Simulation summary

r2SCAN predicts that sodium on the silicon site in Si2CN4 (#41) has a shortest Na–N bond length, q = -2 of 2.25 Å, a displacement of Na from the lattice site in charge state -2 of 0.94 Å, a shortest Na–N bond length, q = -3 of 2.23 Å and a displacement of Na from the lattice site in charge state -3 of 0.77 Å.

DD-RSH-CAM gives sodium on the aluminum site in GaAl7N8 (#8) (chemically ordered alloy, 2a site, 4 N neighbors, mean bond length 1.90 Å) a shortest Na–N bond length, q = 0 of 2.16 Å and a displacement of Na from the lattice site in charge state 0 of 0.06 Å.